Simulation summary

Crystal	System	Method	Remark	Isotropic Cu-63 hyperfine coupling of the atom with the most spin (charge state -1) [MHz]
Cu on Ga's site near the interface of amorphous Al2O3 on amorphous InGaZnO4	0.5 Å into the amorphous InGaZnO4 from interface 2, at a site bonded to 5 O	HSE06	one site in one model; this method missed its lab check	-290.3